First-principles data

Calculations on LiAg4F5 [I4/m] with SevenNet-0+D3(BJ) (machine-learned potential) yield a minimum optical phonon frequency ω_min at the Γ point (imaginary modes negative) of -35.50 cm⁻¹.
Calculations on vanadium silicide (V₅Si) [Cmmm, #65] (external pressure of 4.5 GPa) with DFT-PBEsol yield a density of states N(E) averaged over approximately EF ± 0.2 eV of 0.947 states/eV per atom.
Calculations on θ-TaN [P-6m2] (+1.5% biaxial strain in the (10-10) plane, other dimensions held) with DFT-r2SCAN yield a nearest-neighbor distance averaged over all atoms of 2.240 Å, a shortest Ta–neighbor distance in the first coordination shell of 2.240 Å and a maximum distance from Ta to its first-shell neighbors of 2.254 Å.
Calculations on tin zirconium iodide (SnZrI₆) [R-3, #148] with PET-OMAD-S (machine-learned potential) yield a cell volume per atom of 38.4 Å^3/atom.
With DFT-PBEsol, we obtain for the Hf-Ti-Cu compound HfTiCu [I4mm, #107] (uniaxial strain ∥ [100]: -3%) a minimum optical phonon frequency ω_min at the Γ point (imaginary modes negative) of 139.2 cm⁻¹.
With DFT-r2SCAN, we obtain for Ba3WO6 [R-3] a cell volume per atom of 18.5 Å^3/atom.
With r2SCAN0+SOC, we obtain for ZnSc₂GeN₄ [I-4, #82] (in the ZnSc₂SnN₄ lattice) a calculated VBM–CBM gap of 4.83 eV.
With TM, we obtain for ordered La₃AsSb₀.₅P₀.₅Bi [C2/m, #12] (remark: doubtful: it includes the strain energy of another functional's geometry) an excess enthalpy over a mechanical mixture of C2/m La₆As₂SbBi₃ and C2/m La₆As₂SbP₃ of 10.50 meV atom⁻¹.
Calculations on RbKCaH4 [I4mm] (+1.8% shear strain between [001] and [100]) with DFT-PBEsol yield a calculated direct gap Eg,dir of 3.199 eV.
Calculations on β-WP₂ (+1% (100) biaxial strain) with WC yield a density of states N(E) averaged over approximately EF ± 0.2 eV of 0.179 states/eV per atom.
With DFT-r2SCAN, we obtain for Ca₄Pt₂FeNiN₂ [I4/mmm, #139] (-1.6% (001) biaxial strain) a total magnetic moment per atom of 0.24 Bohr magnetons per atom.
With DFT-HSE06, we obtain for Y4PSb3 [Cmmm] a calculated VBM–CBM gap of 0.00 eV.
Calculations on Ge₂S₃ [R-3, #148] with DFT (LDA) (remark: doubtful: it relaxed to a cell whose proportions differ from the given one's by over 8%) yield a minimum optical phonon frequency ω_min at the Γ point (imaginary modes negative) of 79.91 cm⁻¹.
Calculations on Ba2PtAl2 [R-3m] with MACE-MPA-0 (machine-learned potential) yield a minimum optical phonon frequency ω_min at the Γ point (imaginary modes negative) of 42.68 cm⁻¹.
With DFT-HSE06, we obtain for Al₂CS [P-4m2, #115] (+6.75% shear deformation between [001] and [110]) a calculated direct gap Eg,dir of 2.166 eV.
Calculations on barium lanthanum silver sulfide (BaLaAgS₃) [Cmcm, #63] with DFT-PBEsol yield a conduction-band effective mass of 0.87 m_e.
With PET-OMat-S (machine-learned potential), we obtain for TaHfWMo [F-43m] a minimum optical phonon frequency ω_min at the Γ point (imaginary modes negative) of 133.9 cm⁻¹.
Calculations on magnesium zirconium fluoride (MgZrF₆) [Fm-3m, #225] with rSCAN yield a calculated VBM–CBM gap of 7.70 eV.
Calculations on Ti₃Ir₂ZnGa₂Al [Amm2, #38] with DFT-PBEsol yield a minimum optical phonon frequency ω_min at the Γ point (imaginary modes negative) of 74.70 cm⁻¹, an electron-phonon interaction constant lambda of 0.574 and a mean free path le of conduction electrons at 300 K of 2.681 nm.
Calculations on RhPt2Zn [P4/mmm] with DFT-PBEsol yield a cell volume per atom of 14.2 Å^3/atom.
Calculations on the Au-Ag-Cu-In compound Au₂AgCuIn₂ [P-4m2, #115] with DFT-PBEsol yield a cell volume per atom of 20.5 Å^3/atom.
With DFT (LDA), we obtain for BiSbIn2O6 [R3] a ⟨ε∞⟩ of 5.672, a directionally averaged long-wavelength refractive index of 2.381 and a birefringence (ne − no) of -0.111.
Calculations on the Rh-Pt-Cu compound RhPtCu₄ [P4/mmm, #123] with DFT-r2SCAN yield an E_form of -0.03 eV atom⁻¹.
With DFT-r2SCAN, we obtain for SrMgAg [P4/nmm] a density ρ of 4.255 g/cc, a nearest-neighbor distance averaged over all atoms of 3.057 Å, a lattice parameter along the a axis of 4.636 Å, a lattice parameter c of 7.983 Å and a ⟨d⟩ from the Ag site to its 4 NNs of 2.864 Å.